Computed values

* Si(100)-2×1 slab with the dangling bond of every dimer atom saturated by one H, reaction Si-H* + Al(NMe2)3 → Si-Al(NMe2)2* + HNMe2 (ligand exchange on a hydrogen-ended surface), cell area 1.18 nm²: r2SCAN+rVV10 (remark: not checked against measurements) energy barrier relative to the adsorbed reactants 0.75 eV, barrier height measured from the separated reactants 0.10 eV, activation barrier for the reverse reaction, starting from the adsorbed products 1.52 eV, overall barrier for reaction and desorption, taken as the largest uphill energy difference from any earlier to any later state 1.44 eV
* hydroxylated α-Al2O3(0001), with 15.3 bridging OH per nm², reaction O-H* + Al(iBu)3 → O-Al(iBu)2* + isobutane (first ligand exchange), 1.37 nm² cell: HSE06-D3(BJ)//r2SCAN+rVV10 (remark: r2SCAN+rVV10 missed its lab check on barriers) energy barrier relative to the adsorbed reactants 0.85 eV, barrier height measured from the separated reactants -1.10 eV, activation barrier for the reverse reaction, starting from the adsorbed products 2.37 eV, overall barrier for reaction and desorption, taken as the largest uphill energy difference from any earlier to any later state 0.85 eV
* α-cristobalite SiO2(101) with 4.9 single silanols per nm², reaction O-SiF3* + H2O → O-SiF2(OH)* + HF (co-reactant's ligand exchange; following O-H* + SiF4 → O-SiF3* + HF; the grafted Si is bonded to one O of the surface), 1.63 nm² cell: rev-vdW-DF2//r2SCAN+rVV10 (remark: r2SCAN+rVV10 missed its lab check on barriers; a higher saddle may lie on the way) energy barrier relative to the adsorbed reactants 0.74 eV, barrier height measured from the separated reactants 0.05 eV, activation barrier for the reverse reaction, starting from the adsorbed products 0.59 eV, overall barrier for reaction and desorption, taken as the largest uphill energy difference from any earlier to any later state 0.81 eV
* silicon-rich amorphous SiN:H network in which H makes up 13% of the atoms (Si₅₂N₅₆H₁₆ cell), reaction Si-H + NH3 → Si-NH2 + H2 of one molecule with one Si-H bond, at one 1.48 Å bond picked as typical, with the attacked Si bonded to H at 1.48, N at 1.75, N at 1.77 and Si at 2.41 Å, and the leaving H to 1 Si: rev-vdW-DF2 on r2SCAN+rVV10 geometries (remark: barely checked against measurements; the glass is a bond-switching model; other bonds change too; probably about 0.2 eV too low, to judge by coupled cluster on molecules; includes the molecule's move from another atom, where it may react more easily) activation energy relative to the molecule's lowest-energy state next to the bond 2.05 eV
* amorphous SiO₂ (OH/Si = 1/6, modeled as Si₃₆O₇₅H₆), reaction Si-OH + CH3OH → Si-OCH3 + H2O of one molecule with one Si-OH bond, mean value for 3 representative bonds: r2SCAN on r2SCAN+rVV10 geometries (remark: barely checked against measurements; the glass is a bond-switching model; probably about 0.2 eV too low, to judge by coupled cluster on molecules; at some sites a higher saddle may lie on the way; at some sites it includes the molecule's move from another atom, where it may react more easily) activation energy relative to the molecule's lowest-energy state next to the bond 1.50 eV
* Si₀.₅Ge₀.₅(100)-2×1 with one Cl saturating the dangling bond of each dimer atom, etch step (*Si)2GeCl2 + HCl(g) → (*Si)GeCl3 + *SiH (HCl breaking the Ge-Si back bond; once the site has reacted with 1 HCl), central Ge with r(Ge–Cl) = 2.17, 2.19 Å and r(Ge–Si) = 2.41, 2.43 Å before reaction, scissile bond 2.43 Å, A_cell = 1.22 nm²: HSE06-D3(BJ)//r2SCAN+rVV10 with a ωB97M-V cluster correction (remark: r2SCAN+rVV10 missed its lab check on barriers; includes the strain of a crowded layer; one random arrangement of the alloy) activation barrier relative to the adsorbed reactants 2.23 eV, energy of the transition state with respect to the infinitely separated reactants 2.04 eV, Ea,rev 2.42 eV, largest energy rise from any state to a later one on the reaction profile (overall barrier) 2.23 eV
* fluorinated (111) facet of bixbyite In₂O₃ carrying 3.4 F per square nanometre, ligand transfer F* + Al(C2H5)3 → C2H5* + AlF(C2H5)2, which hands C2H5 to a top In atom (originally bonded to 3 O and 3 F), 1.78 nm² supercell: HSE06-D3(BJ)//r2SCAN+rVV10 (remark: r2SCAN+rVV10 missed its lab check on barriers; a higher saddle may lie on the way; a lower path may exist; the barrier may be largely the molecule's release from another site; the reagent may bind far more strongly at the surface's O) activation barrier relative to the adsorbed state 1.30 eV, effective barrier including desorption, defined as the largest rise from any state to a later state 2.58 eV
* β-Si₃N₄(0001) with surface group densities of 6.0 nm⁻² for NH₂ and 6.0 nm⁻² for NH, etch step (*N)2(*NH)SiCl + HF(g) + H2O(g) → (*N)2(*NH)SiF + HCl(g) + H2O(g) (HF replacing Cl, with H2O as the proton's relay), cell area 1.50 nm²: HSE06-D3(BJ)//r2SCAN+rVV10 (remark: r2SCAN+rVV10 missed its lab check on barriers; a higher saddle may lie on the way) activation barrier relative to the adsorbed reactants 1.98 eV